PBEsol run on (101)-oriented alpha-cristobalite SiO2 with 4.9 Q3 Si-OH surface sites per nm², band of the umbrella of CH3 bonded to Si (3 modes per cell) at the reacting site before the step O-SiMe3* + SiH(NMe2)3 → O-SiH(NMe2)2* + SiMe3(NMe2) (earlier: SiMe3(NMe2) binds at O-H and loses NMe2 as HNMe2), computational cell 1.6 nm² in area (remark: not checked against measurements) finished: infrared band strength per cell for out-of-plane polarisation = 21 km/mol
PBEsol run on amorphous InGaZnO4 with 6.9 OH/nm², band of the bend of OH bonded to Ga (the lower in wavenumber of 2 such; one mode per cell) at the reacting site before the step O-H* + SiMe3(NMe2) → O-SiMe3* + HNMe2, computational cell 1.2 nm² in area (remark: not checked against measurements; one small patch, and a learned potential made the glass) finished: infrared band strength per cell for out-of-plane polarisation = 21 km/mol
rev-vdW-DF2 run on Si(100)-(2×1), with one H on each dimer atom, band of the umbrella of CH3 bonded to C (one mode per cell) at the reacting site after the step Si-H* + Ru(EtCp)(dmpd) → Si-Ru(EtCp)* + Hdmpd (dmpd = 2,4-dimethylpentadienyl), 1.2 nm² cell (remark: not checked against measurements; the product may have lower forms) finished: infrared band strength per cell for out-of-plane polarisation = 0.5 km/mol
rev-vdW-DF2 run on β-Si3N4(0001) with 6.0 NH2 and 6.0 NH per nm², band of the antisymmetric C-H stretch of CH3 bonded to N (the lower in wavenumber of 2 such; 2 modes per cell) at the reacting site after the step N-H* + Mo(NtBu)2(NMe2)2 → N-Mo(NtBu)2(NMe2)* + HNMe2, 1.5 nm² cell (remark: not checked against measurements; the product may have lower forms) finished: infrared band strength per cell for out-of-plane polarisation = 12 km/mol